Simulation summary

PBEsol run on ordered Al0.5Ga0.5N [#166] finished: theoretical widest DOS gap near the Fermi level E_F = 2.141 eV, theoretical energy of the lowest unoccupied state relative to the highest occupied state = 2.141 eV
PBE run on SnO2 [#87], Vac(O)^{0} (site 2 of 2), 36-atom simulation cell finished: theoretical widest DOS gap near the Fermi level E_F = 0.954 eV, theoretical energy of the lowest unoccupied state relative to the highest occupied state = 0.908 eV; vs measured: undoped SnO2 (rutile, P42/mnm): band gap = 3.7 eV
HSE06 run on PbSi4C5 [#160] finished: theoretical widest DOS gap near the Fermi level E_F = 0.845 eV, theoretical energy of the lowest unoccupied state relative to the highest occupied state = 0.845 eV
r2SCAN+rVV10 run on MnSeO4 [#63], Vac(Mn)^{0}, 36-atom simulation cell (remark: not the ground state) finished: theoretical widest DOS gap near the Fermi level E_F = 0.924 eV, theoretical energy of the lowest unoccupied state relative to the highest occupied state = 0.000 eV